compound & system & functional & remark & result \\
\hline
AlN(10-10), with one NH2 on each top Al and one H on each top N & Br atom (in AlBr2; bonded to Al; accepting 3 H bonds from N; one of 2 alike) of the adsorbed product of the step N-H* + AlBr3 → N-AlBr2* + HBr, coverage 1.08 per nm² & HSE06 ΔSCF on r2SCAN+rVV10 geometries & its lab check passed, but had no case like this; the product may have lower forms & core-level Br 3d5/2 binding energy (from the vacuum level of the adsorbate-free surface, calibrated to one measured line) 73.23 eV \\
amorphous In-Ga-Zn-O (In:Ga:Zn = 4:1:1) & Zn atom (bonded to 4 O at 1.87 to 2.11 Å), melt-quench model no. 1, without defects & HSE06 on r2SCAN geometries & such values missed their lab check; a learned potential made the glass & quadrupole coupling C_Q of ⁶⁷Zn -32.8 MHz \\